IrSn$_2$ (space group Fm$\bar{3}$m, cubic) | DFT (r2SCAN) | imaginary part of the interband dielectric function at 3 eV 12 | imaginary part of the interband dielectric function at 5 eV 10
BaAs2S4 (space group P1) | r2SCAN+rVV10 | heat of formation -0.84 eV atom⁻¹
Fr$_2$Be$_3$S$_4$ (space group Ibam, orthorhombic) | DFT (r2SCAN) | avg. Bader charge (Fr) 0.81 e | avg. Bader charge (Be) 1.68 e | avg. Bader charge (S) -1.66 e
NbMo$_6$Cr (space group Amm2, orthorhombic) | DFT (r2SCAN) | volume per atom 15.5 Å3/atom
KAlH$_2$ (space group Cmcm, orthorhombic) | DFT (r2SCAN) | calculated electronic band gap 1.40 eV
AuGeAs (space group C2, monoclinic) | DFT (r2SCAN) | average QTAIM atomic volume of Au 25.1 Å3 | average QTAIM atomic volume of Ge 18.7 Å3 | average QTAIM atomic volume of As 21.5 Å3
C$_{14}$H$_{16}$N$_2$O$_8$Zn (space group P$\bar{1}$, triclinic) | r2SCAN+rVV10 shifted to the HSE06 gap | static index of refraction (electronic only) 1.87 | high-frequency dielectric constant 3.49 | optical constant n at 589 nm 1.99 | optical birefringence (λ → ∞) 0.657 | Δn at 589 nm 0.900 | direct optical absorption onset E$_{onset}$ at 1 μm⁻¹ 3.06 eV
C$_8$H$_8$BrNO$_2$ (space group P2$_1$, monoclinic) | r2SCAN+rVV10 | ratio of bulk modulus to shear modulus 2.33 | longitudinal sound velocity v$_L$ 3.22 km/s | speed of sound (transverse waves) 1.68 km/s | average sound velocity 1.88 km/s | θ$_D$ 259 K | lower limit of lattice thermal conductivity 0.78 W m-1 K-1
La$_2$Cu$_2$GeSi (space group P$\bar{6}$m2, hexagonal) | DFT (r2SCAN) | free-carrier plasma energy without interband screening 2.10 eV | smallest principal value of unscreened ħω_p 1.12 eV | energy of the lowest-lying plasmon 13.51 eV | solar absorptivity of the opaque material 52 % | daylight transmission at 10 nm thickness 36 % | width of the hyperbolic region 0.00 eV
NbZn$_3$Ga$_3$ (space group R$\bar{3}$m, rhombohedral) | DFT (r2SCAN) | volume per atom 16.7 Å3/atom
NaMgMoF$_6$ (space group P$\bar{3}$1c, trigonal) | r2SCAN+U | Weiss temperature -0.76 K
BiIn$_3$Te$_4$ (space group Immm, orthorhombic) | r2SCAN+rVV10 | bulk modulus 47 GPa